At the DFT-LDA level, a (100)-oriented In₄GaN₅ surface (Imm2, orthorhombic) (6.9 Å film) shows a VBM depth below vacuum of 5.56 eV. According to WC, the (11-20) surface of Na2CdSTe (P3m1) (11.4 Å film) has a VBM depth below vacuum of 4.71 eV. According to HSE06 hybrid DFT, the (11-20) surface of Al5P2AsSb2 (R3m) (4.1 Å film) has a VBM depth below vacuum of 6.00 eV. According to EV93, a (100)-oriented CsRb₂MgBr₅ surface (Immm, orthorhombic) (5.2 Å film) has a VBM depth below vacuum of 5.12 eV. According to r2SCAN meta-GGA, a (11-20)-oriented CaSnN₂ surface (R-3m, rhombohedral) (13.2 Å film) has a VBM depth below vacuum of 3.93 eV. According to r2SCAN meta-GGA, the (11-20) surface of NaBeP (P63/mmc) (5.5 Å film) has a VBM depth below vacuum of 4.75 eV. At the HSEsol level, a (100)-oriented CaTaNO₂ surface (I4/mcm, tetragonal) (5.4 Å film) shows a VBM depth below vacuum of 5.86 eV. According to HISS, a free-standing 2D crystal of W₃Mo₂S₆Se₄ (Cm, monoclinic) (2 layers) has a VBM depth below vacuum of 5.82 eV.